Calculated properties

Crystal & System & Theory & Remark & Energy penalty for substitutional occupancy by In relative to its most stable state there [eV] & Relative energy of the substitutional In–vacancy pair on Cu sites, referenced to the most stable In state there [eV] \\
\hline
In diffusion along the Σ11 (113)[1-10] symmetric tilt grain boundary in fcc Cu & - & PBEsol & the same calculation in r2SCAN missed its lab check & 0.00 & 0.54 \\
In diffusion along the coincidence interface of Cu(111) with Si-terminated 3C-SiC(111) & matched at 13:9 surface cells, rotated by 13.9°, SiC strained by -1.4% and -1.4% & PBEsol & the same calculation in r2SCAN missed its lab check; an idealized interface & 0.00 & 0.79 \\